Crystal; Symmetry; Method; Remark; Result
AlZnNO; Pca2_1, orthorhombic; mBEEF; -; median optical excitation energy 9.742 eV
Ir12SnGe3; P-42m; r2SCAN-L; doubtful: it includes the strain energy of another functional's geometry; E_f 0.0 eV/atom